First-principles data

Q: What does r2SCAN give for Co2Ni2Ga3 (R3)?
A: The largest atomic magnetic moment is 2.02 μ_B, the saturation magnetization is 0.42 T, the absolute value of the spin polarization at EF is 11 % and the min(E_non-FM) − EFM is 41 meV per magnetic atom.

Q: What does HSE06 give for NdAc3Fe2Ga2O12 (R32) (remark: 4f moments left out)?
A: The largest atomic magnetic moment is 3.98 μ_B, the saturation magnetization is 0.00 T and the min(E_non-FM) − EFM is -129 meV per magnetic atom.